DFT results

clean (110) surface of molybdenum, surface Mo atom (bonded to 10 Mo, and to O of the adsorbate; 0.1 Å above the adsorbate-free surface's top heavy atom) beside intact adsorbed RuCpEt(CO)2, coverage 0.89 per nm²; PBEsol ΔSCF on r2SCAN+rVV10 geometries (remark: its lab check passed, but had no case like this); Mo 3d5/2 core-level binding energy relative to E_F (calibrated against one experimental peak): 227.87 eV; Mo 3d5/2 CLS relative to the substrate component: -0.02 eV